* Cl4 Cs1 K1 Pd1 in Pmmm, #47, (001)-plane biaxial strain: -1.5%: DFT-r2SCAN lattice parameter a 4.237 Å, b 6.937 Å, c 7.793 Å, crystal density 3.046 g/cm3, mean nearest-neighbour (NN) spacing 2.620 Å, shortest Pd–X distance (X in the first shell) 2.319 Å
* Al3 Ga1 P2 Sb2 in P-4m2, #115: DFT-r2SCAN min. optical phonon freq. at Γ (imag. as negative) 58.00 1/cm